CuPt-ordered InGaSb2 [R3m]; r2SCAN+D4; computed band gap 0.00 eV; vs expt.: Ga0.5In0.5Sb (alloy, F-43m): band gap = 0.34 eV
ZrTiCr2N4 [P4/mmm], 1 + 1 superlattice; DFT (LDA); net moment 0.68 μB/atom
ordered AlSe0.5S0.5, two-dimensional (2D) nanosheet; DFT-HSE06; electron affinity 3.77 eV
Zn2PBr, sheet, two layers, parallel, Br over Br; PBE+D3(BJ); lattice constant a 3.978 Å; mean distance to the nearest neighbour 2.364 Å; height between the outermost atoms 10.38 Å; spacing of the two layers' centres 6.746 Å
CdZn3SeSTe2 [P3m1], 2 + 2 superlattice; optB86b-vdW; computed band gap 0.00 eV
HfVO4 [P-42_1m], 2 + 2 superlattice; DFT-r2SCAN; net moment 0.17 μB/atom
ScGe2SbS5, sheet, two layers, turned 180°, S over S; r2SCAN+rVV10 (remark: doubtful); work function 6.52 eV
BP (boron phosphide), two-dimensional (2D) nanosheet, two layers, turned 180°, B over B; r2SCAN+rVV10; electron affinity 4.69 eV
TiGaAl2Sb4 [P-4m2]; PET-OMat-S (machine-learned potential); volume 30.7 Å³/atom
NiWNb2Mo4 [P4/mmm], 1 + 1 superlattice; RPBE; density of states within about 0.4 eV of the Fermi level 1.005 states/eV per atom
MoSTe, two-dimensional (2D) nanosheet, two layers, parallel, S over a hollow; HSEsol (remark: doubtful); ionization energy 3.55 eV
MnP-type PdSi [Pnma]; rSCAN (remark: doubtful: it includes the strain energy of another functional's geometry); energy of formation -0.50 eV/atom; vs expt.: formation enthalpy = -57.8 kJ/mol
NbOS, two-dimensional (2D) nanosheet, two layers, turned 180°, O over a hollow; optB86b-vdW; density of states within about 0.2 eV of the Fermi level 1.199 states/eV per atom
InGaSSe, two-dimensional (2D) nanosheet; revPBE+D3(BJ); computed band gap 1.44 eV
SnGe3Se4 [Pm]; DFT-PBEsol; volume 23.2 Å³/atom
CoBr2, sheet, two layers, parallel, Br over Co; HSEsol; net moment 1.00 μB/atom